Calculated properties

According to r²SCAN, Pb7S2Se2Te3 [C2/m] has a harmonic mean of the directional hole effective masses of 0.135 m₀.
At the HSE level, YLuRu4Ge2Si2 [No. 38] shows a computed bandgap of 0.00 eV.
According to r²SCAN, As4Se3O4 [No. 38] has a cell volume per atom of 16.8 Å^3/atom.
According to r²SCAN, ordered ScAgAl0.25In0.75 [No. 44] has a computed bandgap of 0.00 eV.